[rev-vdW-DF2] CH3OH* on TiSi2(131) (C54 phase, Si/Ti termination, cell with a < b < c) (remark: this method missed its lab check on binding energies): Gibbs adsorption energy within the harmonic approximation at 200 °C and 10 Pa = -0.14 eV, Gibbs adsorption energy within the harmonic approximation at 300 °C and 10 Pa = 0.10 eV, Gibbs adsorption energy within the harmonic approximation at 400 °C and 10 Pa = 0.33 eV
[optB88-vdW//rev-vdW-DF2] atomic Cl adsorbed on Al-terminated D023-ZrAl3(110) (remark: the same calculation in rev-vdW-DF2 missed its lab check on binding energies): Gibbs adsorption energy within the harmonic approximation at 200 °C and 10 Pa = -3.10 eV, Gibbs adsorption energy within the harmonic approximation at 300 °C and 10 Pa = -2.90 eV, Gibbs adsorption energy within the harmonic approximation at 400 °C and 10 Pa = -2.69 eV
[rev-vdW-DF2] CH3Cl* on Rh(100) (remark: this method missed its lab check on binding energies): Gibbs adsorption energy within the harmonic approximation at 200 °C and 10 Pa = 0.44 eV, Gibbs adsorption energy within the harmonic approximation at 300 °C and 10 Pa = 0.65 eV, Gibbs adsorption energy within the harmonic approximation at 400 °C and 10 Pa = 0.86 eV
[rev-vdW-DF2] Al(hfac)I2 adsorbed on Al/Cu-terminated η2-CuAl(001) (axes b < c < a), hfac: hexafluoroacetylacetonate (remark: this method missed its lab check on binding energies): Gibbs adsorption energy within the harmonic approximation at 200 °C and 10 Pa = -1.44 eV, Gibbs adsorption energy within the harmonic approximation at 300 °C and 10 Pa = -1.13 eV, Gibbs adsorption energy within the harmonic approximation at 400 °C and 10 Pa = -0.81 eV